Calculated properties

a fit to the RPA's screening (on r2SCAN's bands) predicts that YSc2Ge6SbTe12 (C2/m) has a screening parameter μ of 1.18 Å⁻¹.
a fit to the RPA's screening (on r2SCAN's bands) predicts that wurtzite-derived BeSiN2 has a screening parameter μ of 1.49 Å⁻¹.
a fit to the RPA's screening (on r2SCAN's bands) predicts that In2AlN3 (Cmc21) has a screening parameter μ of 1.35 Å⁻¹.
a fit to the RPA's screening (on r2SCAN's bands) gives hexagonal F6 Sb2 Th3 (No. 189) a screening parameter μ of 1.26 Å⁻¹.
a fit to the RPA's screening (on r2SCAN's bands) predicts that SrLuScGa2OS6 (P312) has a screening parameter μ of 1.24 Å⁻¹.
a fit to the RPA's screening (on r2SCAN's bands) gives orthorhombic Ag1 Br1 Cs1 K1 Se1 (No. 36) a screening parameter μ of 1.14 Å⁻¹.
a fit to the RPA's screening (on r2SCAN's bands) gives monoclinic As1 B1 Mg1 O5 (No. 14) a screening parameter μ of 1.49 Å⁻¹.
a fit to the RPA's screening (on r2SCAN's bands) gives Ag3InF6 (R3) a screening parameter μ of 1.43 Å⁻¹.